Simulation summary

- amorphous indium-zinc oxide (1:3 In:Zn), Zn atom (bonded to 4 O at 1.96 to 2.17 Å), defect-free quenched configuration #1: HSE06 on r2SCAN geometries (remark: such values missed their lab check; a learned potential made the glass) ⁶⁷Zn quadrupolar coupling constant C_Q 45.1 MHz